Simulation summary

LiSbS (space group P21/m), (010) surface, 19.6 Å film by HSE06 (remark: doubtful: the cells may differ in a second way, such as a distortion that only some of them made, so their differences needn't come from the stated change) → surface energy γ 0.45 J m-2
TiTa2NbC4 (110) surface (space group No. 123), 6.6-Å-thick slab by r2SCAN → surface energy γ 1.61 J m-2
Li5CuO4 (100) surface (space group No. 2), 6.6-Å-thick slab by SevenNet-0 (machine-learned potential) → surface energy γ 0.49 J m-2
Au3CuGa2 (001) surface (space group No. 59), 10.8-Å-thick slab by GAM (remark: doubtful: it includes the strain energy of another functional's geometry) → surface energy γ 1.06 J m-2
RbCuCl3 (100) surface (space group No. 140), 3.5-Å-thick slab by PET-OMat-S (machine-learned potential) → surface energy γ 0.09 J m-2
Ag2In2Sn (101) surface (space group No. 127), 9.1-Å-thick slab by r2SCAN → surface energy γ 0.40 J m-2
EuAgSeF (space group P4/nmm), (100) surface, 10.2 Å film by SevenNet-l3i5 (machine-learned potential) → surface energy γ 0.55 J m-2
NaAlSe2 (space group I4/mcm), (100) surface, 7.5 Å film by r2SCAN → surface energy γ 0.17 J m-2
CaRu4Sn6 (001) surface (space group No. 121), 4.9-Å-thick slab by LDA (remark: doubtful: it includes the strain energy of another functional's geometry) → surface energy γ 1.65 J m-2
TiIrPdCu (space group F-43m), (110) surface, 8.5 Å film by r2SCAN → surface energy γ 2.05 J m-2
WRu3 (100) surface (space group No. 139), 3.8-Å-thick slab by HSE12 (remark: doubtful: it includes the strain energy of another functional's geometry) → surface energy γ 3.29 J m-2
Sr2Bi3 (001) surface (space group No. 52), 13.1-Å-thick slab by r2SCAN (remark: doubtful: the cells may differ in a second way, such as a distortion that only some of them made, so their differences needn't come from the stated change) → surface energy γ 0.62 J m-2
Cd4ZnS5 (11-20) surface (space group No. 160), 4.0-Å-thick slab by r²SCAN+D4+SOC (remark: doubtful: it includes the strain energy of another functional's geometry) → surface energy γ 0.46 J m-2
Y3ScC2Se2 (11-20) surface (space group No. 156), 9.1-Å-thick slab by PBEsol → surface energy γ 1.44 J m-2
HfTaSi (space group I4/mmm), (001) surface, 7.2 Å film by vdW-DF-cx → surface energy γ 2.22 J m-2
Ti3CrN4 (space group R-3m), (11-20) surface, 4.5 Å film by r2SCAN (remark: doubtful) → surface energy γ 2.97 J m-2
Au2In6Sn (10-10) surface (space group No. 164), 8.0-Å-thick slab by SevenNet-0 (machine-learned potential) → surface energy γ 0.37 J m-2
Sn2Ge3Te5 (010) surface (space group No. 8), 4.3-Å-thick slab by r2SCAN (remark: doubtful: it includes the strain energy of another functional's geometry) → surface energy γ 0.18 J m-2
BaAu2SnS4 (010) surface (space group No. 23), 11.5-Å-thick slab by PBEsol → surface energy γ 0.15 J m-2
beta-Cr2N (space group P-31m), (10-10) surface, 16.3 Å film by r2SCAN → surface energy γ 2.60 J m-2
Hf2PdSi2 (100) surface (space group No. 71), 3.8-Å-thick slab by r²SCAN+SOC (remark: doubtful: it includes the strain energy of another functional's geometry) → surface energy γ 2.22 J m-2
Hf2AsP (space group R3m), (11-20) surface, 9.1 Å film by PET-OMAD-S (machine-learned potential) → surface energy γ 1.81 J m-2
MgLa2Zn (110) surface (space group No. 123), 10.7-Å-thick slab by r2SCAN → surface energy γ 0.82 J m-2
Sb2Se3 (010) surface (space group No. 11), 8.0-Å-thick slab by PBEsol → surface energy γ 0.27 J m-2
Cs2TaBr6 (space group Fm-3m), (110) surface, 7.5 Å film by r2SCAN → surface energy γ 0.11 J m-2
GaAl4P4As (space group Imm2), (100) surface, 7.8 Å film by HSE06 → surface energy γ 0.91 J m-2
LuCu2Si2 (100) surface (space group No. 139), 3.9-Å-thick slab by r²SCAN+SOC → surface energy γ 1.71 J m-2
BaRhCu2 (11-20) surface (space group No. 166), 4.3-Å-thick slab by PBEsol → surface energy γ 1.19 J m-2
La2ScTiO6 (010) surface (space group No. 14), 8.5-Å-thick slab by HSE06 → surface energy γ 1.13 J m-2
Ti3W4 (100) surface (space group No. 42), 7.9-Å-thick slab by PBEsol → surface energy γ 3.09 J m-2
Ba2NiCu (11-20) surface (space group No. 160), 8.6-Å-thick slab by HSE06 (remark: doubtful: it includes the strain energy of another functional's geometry) → surface energy γ 0.49 J m-2
Ti2Ni2Sn (100) surface (space group No. 136), 13.5-Å-thick slab by HSE06 (remark: doubtful: it includes the strain energy of another functional's geometry) → surface energy γ 2.07 J m-2